Simulation summary

According to DFT-PBEsol, Ni2Al2GeSi [Pnma] (compare: mixture) has a band gap in PBEsol of 0.00 eV.
At the hybrid DFT (HSE06) level, Be₄SiAs₂Se₃ [I4̄m2, no. 119] shows a calculated least direct gap of 2.23 eV.
At the optB86b-vdW level, AlTiTe [P4/nmm, no. 129] shows a formation energy of -0.46 eV/atom.
According to an index that was given by hand, WAlB MAB phase (gap: HSE06) (remark: with an index that was given by hand) has a mask's difference in best focus between two pitches of 13.8 nm, a thickness for an optical density of 3 at 193 nm of 37 nm, a contrast of the mask's dense lines of 90.4 %, a film's refractive index n at 193 nm of 0.98 and a film's extinction coefficient k at 193 nm of 3.00.
At the r2SCAN+rVV10 level, Pb₂P₃O₁₀ [Cm, no. 8] shows a spin polarisation of the current, negative for the minority spin of 0.00 %, a root-mean-square Fermi velocity of 1.85 10⁵ m/s, a lowest plasma frequency of any direction of 1.02 eV, a resistivity times mean free path of 43.6 10⁻¹⁶ Ω m², a resistivity times mean free path, along the best axis of 25.7 10⁻¹⁶ Ω m² and a resistivity times mean free path, along the worst axis of 84.1 10⁻¹⁶ Ω m².
According to DFT (r2SCAN), BaPd₂Al₂ [I4/mmm, no. 139] has a bulk modulus of 43 GPa.
At the r2SCAN+rVV10 level, Mg5Pd5Sb [P3m1] shows a shear modulus of 43 GPa and a Young's modulus of 112 GPa.
At the DFT (r2SCAN) level, CsAuSi [P63/mmc] shows a volume of 38.8 Å³/atom.
According to r2SCAN+U, Zn₃Mn₅O₈ [P1, no. 1] has a largest atomic moment of 4.04 μB, a magnetisation of 0.29 T and a lead of parallel spins over the best other order of -92 meV per magnetic atom.
At the DFT (r2SCAN) level, RbBiO₃ [Pm3̄m, no. 221] shows a density of 7.43 g/cm³, an energy above competing phases of 86 meV/atom, a cohesive energy of 3.49 eV/atom and a states at Fermi level of 0.45 per eV per atom.
According to rev-vdW-DF2, GeSb₂B₆N₆Te [P3, no. 143] has a density of 3.94 g/cm³ and an energy above competing phases of 30 meV/atom.
According to Boltzmann equation in the hybrid HSE06, ScHO [F4̄3m, no. 216] (temperature: 300) has a mean lattice thermal conductivity in HSE06 at 300 K of 23.7 W/(m K), a lattice thermal conductivity in its worst direction at 300 K by the Boltzmann equation in HSE06 of 23.70 W/(m K), a ratio of the best direction's lattice thermal conductivity to the worst's at 300 K by the Boltzmann equation in HSE06 of 1.00, a mean width of the phonons, as a share of their frequency, at 300 K by the Boltzmann equation in HSE06 of 1.36 % and a share of the lattice thermal conductivity that is tunnelling between modes at 300 K by the Boltzmann equation in HSE06 of 1.03 %.
According to optB86b-vdW, Li₂Cu₂ScTe₄ [P3̄m1, no. 164] has a volume of 23.0 Å³/atom.
According to DFT (r2SCAN), hexagonal ZrO [P6̄2m, no. 189] has a calculated band gap of 0.00 eV.
At the DFT (r2SCAN) level, stannite Cu₂BeSnS₄ shows a volume of 18.3 Å³/atom.
At the r2SCAN+U level, AlWO₄ [C2/m, no. 12] shows a bulk modulus of 265 GPa.